Computed values

Within r2SCAN, Zr2IrAl8 [P4/mmm, No. 123] is found to have a reflectance (450 nm) of 48 %, a reflectance (550 nm) of 49 %, a reflectance (633 nm) of 52 % and a reflectance (650 nm) of 51 %.
Within r2SCAN, BaHfZn4 [P6/mmm, No. 191] is found to have a reflectance (450 nm) of 49 %, a reflectance (550 nm) of 50 %, a reflectance (633 nm) of 48 % and a reflectance (650 nm) of 48 %.
CaRh2GaSn [P4/nmm, No. 129] was studied in r2SCAN, where its reflectance (450 nm) equals 54 %, its reflectance (550 nm) equals 58 %, its reflectance (633 nm) equals 54 % and its reflectance (650 nm) equals 54 %.
Zr10Ge7 [P-31m] was studied in r2SCAN, where its reflectance (450 nm) equals 45 %, its reflectance (550 nm) equals 46 %, its reflectance (633 nm) equals 47 % and its reflectance (650 nm) equals 48 %.
Within r2SCAN, W2AlGe3 [P4mm, No. 99] is found to have a reflectance (450 nm) of 47 %, a reflectance (550 nm) of 48 %, a reflectance (633 nm) of 50 % and a reflectance (650 nm) of 50 %.
Ru2NbSn [I4/mmm, No. 139] was studied in r2SCAN, where its reflectance (450 nm) equals 61 %, its reflectance (550 nm) equals 56 %, its reflectance (633 nm) equals 52 % and its reflectance (650 nm) equals 51 %.
Within r2SCAN, Er3Pd8Sb4 [Fm-3m, No. 225] is found to have a reflectance (450 nm) of 40 %, a reflectance (550 nm) of 40 %, a reflectance (633 nm) of 43 % and a reflectance (650 nm) of 43 %.
Within r²SCAN+rVV10, Zr4GeTe4 [C2/m, No. 12] is found to have a reflectance (450 nm) of 35 %, a reflectance (550 nm) of 43 %, a reflectance (633 nm) of 47 % and a reflectance (650 nm) of 47 %.
MnPd6Pt [Fm-3m, No. 225] was studied in r2SCAN, where its reflectance (450 nm) equals 59 %, its reflectance (550 nm) equals 63 %, its reflectance (633 nm) equals 70 % and its reflectance (650 nm) equals 71 %.
PtIn [P6_3/mmc, No. 194] was studied in r2SCAN, where its reflectance (450 nm) equals 47 %, its reflectance (550 nm) equals 53 %, its reflectance (633 nm) equals 57 % and its reflectance (650 nm) equals 58 %.
Within r2SCAN, La2CuN [Cmcm] is found to have a reflectance (450 nm) of 35 %, a reflectance (550 nm) of 39 %, a reflectance (633 nm) of 51 % and a reflectance (650 nm) of 52 %.
Within r2SCAN, TiIr6Al5 [Immm, No. 71] is found to have a reflectance (450 nm) of 45 %, a reflectance (550 nm) of 42 %, a reflectance (633 nm) of 48 % and a reflectance (650 nm) of 48 %.
CaAlSn [P6_3/mmc, No. 194] was studied in r2SCAN, where its reflectance (450 nm) equals 56 %, its reflectance (550 nm) equals 57 %, its reflectance (633 nm) equals 56 % and its reflectance (650 nm) equals 56 %.
Within r²SCAN+U, Mn2Rh2O7 [Fd-3m, No. 227] is found to have a reflectance (450 nm) of 13 %, a reflectance (550 nm) of 18 %, a reflectance (633 nm) of 35 % and a reflectance (650 nm) of 36 %.
ErCoGa [Pnma, No. 62] was studied in r2SCAN, where its reflectance (450 nm) equals 47 %, its reflectance (550 nm) equals 50 %, its reflectance (633 nm) equals 49 % and its reflectance (650 nm) equals 49 %.
Within r2SCAN, Ir2ZnGe [P4/mmm] is found to have a reflectance (450 nm) of 50 %, a reflectance (550 nm) of 51 %, a reflectance (633 nm) of 51 % and a reflectance (650 nm) of 52 %.